rev-vdW-DF2//r2SCAN+rVV10 predicts that the reaction Ru(tmm)(CO)3 → Ru(tmm)(CO)2* + CO* (Ru(tmm)(CO)3 = tricarbonyl(trimethylenemethane)ruthenium) at a full inhibitor layer of acetylacetone (enol) (bound by Hacac → C5H7O2* + ½ H2; 2.7 per nm²) on bare cobalt(0001) (1.47 nm² supercell) (remark: not checked against measurements; the inhibitors move aside, over an unknown barrier) has an energy change of reaction from isolated reactants to adsorbed products of -0.09 eV.

HSE06-D3(BJ)//r2SCAN+rVV10 gives the reaction Si (adatom) + In (top layer) → Si (top layer) + In (adatom) (an adatom's exchange into the top layer) on clean InN (11-20) (1.40 nm² surface cell) (remark: not checked against measurements) a reaction energy, E(products) − E(reactants) of -2.50 eV and a reaction energy to the product, at the best site found of -3.27 eV.